Q: What does optB88-vdW give for rhombohedral Ti₆CSb (R3̄, rhombohedral)?
A: The formation energy is -0.42 eV/atom.

Q: What does LDA give for Hg3Zn4S7 (I-4m2)?
A: The formation energy is -0.61 eV/atom.

Task: estimate the PBEsol result for trigonal InGaMo₂O₈ (P3̄m1, trigonal).
Answer: formation energy -1.82 eV/atom

Task: estimate the r2SCAN result for Al3Rh3Ni2PdZn3 (Imm2).
Answer: formation energy -0.69 eV/atom

Task: estimate the PBEsol result for orthorhombic SrPbSn₂O₆ (Imm2, orthorhombic).
Answer: formation energy -1.93 eV/atom

Q: What does PET-MAD-S 1.6 (machine-learned potential) give for hexagonal BaCuGe (P6₃/mmc, hexagonal)?
A: The formation energy is -0.43 eV/atom.

Task: estimate the r2SCAN-L result for tetragonal ZrVAg (P4/nmm, tetragonal).
Answer: formation energy 0.01 eV/atom

Q: What does HSE06 give for orthorhombic CoRh₂Ni₃Zn₆ (Immm, orthorhombic)?
A: The formation energy is -0.27 eV/atom.

Q: What does PBEsol give for rhombohedral B₅P₃Sb₂ (R3m, rhombohedral)?
A: The formation energy is 0.04 eV/atom.

Task: estimate the r2SCAN result for monoclinic Hf₂ZrIr₆Pt₃ (C2/m, monoclinic).
Answer: formation energy -0.93 eV/atom

Task: estimate the PBEsol result for tetragonal Y₄Co₄Si₃Ge (I4mm, tetragonal).
Answer: formation energy -0.79 eV/atom

Task: estimate the HSE06 result for rhombohedral ordered MgSe₀.₈Te₀.₂ (R3m, rhombohedral).
Answer: formation energy -1.32 eV/atom

Q: What does HSE06 give for tetragonal AgCu₂AlS₄ (I4̄2m, tetragonal) (remark: doubtful: it includes the strain energy of another functional's geometry)?
A: The formation energy is -0.44 eV/atom.

Q: What does BEEF-vdW give for hexagonal Hf₄C₂AsSe (P6̄m2, hexagonal)?
A: The formation energy is -1.07 eV/atom.

Task: estimate the MACE-MPA-0 (machine-learned potential) result for monoclinic GaTaO₄ (gallium tantalate) (C2/m, monoclinic).
Answer: formation energy -2.60 eV/atom

Q: What does r2SCAN give for orthorhombic Ag₂CdZrSe₂Te₂ (Fmm2, orthorhombic)?
A: The formation energy is -0.60 eV/atom.

Task: estimate the MACE-MPA-0 (machine-learned potential) result for Hf3TaC (Pm-3m).
Answer: formation energy -0.22 eV/atom

Task: estimate the optB86b-vdW result for Fe2As2O7 (C2/m) (remark: doubtful: it includes the strain energy of another functional's geometry).
Answer: formation energy -1.21 eV/atom

Task: estimate the PBEsol+D3(BJ) result for rhombohedral ordered Mg₀.₇₅Cd₀.₂₅S (R3̄m, rhombohedral).
Answer: formation energy -1.50 eV/atom

Task: estimate the PBEsol result for tetragonal CaPtN (P4/mmm, tetragonal).
Answer: formation energy -0.77 eV/atom

Q: What does HSE06 give for rhombohedral In₄NPAs₂ (R3m, rhombohedral)?
A: The formation energy is -0.06 eV/atom.

Q: What does r2SCAN give for La2Ag2ZnHgGa4 (C222)?
A: The formation energy is -0.51 eV/atom.

Task: estimate the rVV10 result for monoclinic Ta₅W₃N₈ (C2/m, monoclinic) (remark: doubtful: it includes the strain energy of another functional's geometry).
Answer: formation energy -0.66 eV/atom

Task: estimate the HSE06 result for rhombohedral In₂Ga₂AlAs₅ (R3m, rhombohedral) (remark: doubtful: it includes the strain energy of another functional's geometry).
Answer: formation energy -0.44 eV/atom

Task: estimate the BEEF-vdW result for HfWSi (Pnma).
Answer: formation energy -0.61 eV/atom

Q: What does r2SCAN+D3(BJ) give for cubic BNbO₄ (F4̄3m, cubic)?
A: The formation energy is -2.61 eV/atom.

Task: estimate the HSE06 result for BaZn2P2 (I4/mmm) (remark: doubtful: it includes the strain energy of another functional's geometry).
Answer: formation energy -0.77 eV/atom

Q: What does HSE06+D3(BJ) give for monoclinic SnPt₂S₂Se₄ (C2, monoclinic)?
A: The formation energy is -0.49 eV/atom.

Q: What does LDA give for tetragonal BaMnSi (P4/nmm, tetragonal) (remark: doubtful: it includes the strain energy of another functional's geometry)?
A: The formation energy is -0.06 eV/atom.

Q: What does LDA give for orthorhombic Y₂RhCdAl₄ (Amm2, orthorhombic) (remark: doubtful: it includes the strain energy of another functional's geometry)?
A: The formation energy is -0.60 eV/atom.

Q: What does MACE-MPA-0 (machine-learned potential) give for LaSrMg4 (F-43m)?
A: The formation energy is -0.09 eV/atom.

Q: What does PET-MAD-S 1.6 (machine-learned potential) give for ScLa2Zn3 (P4/mmm)?
A: The formation energy is -0.33 eV/atom.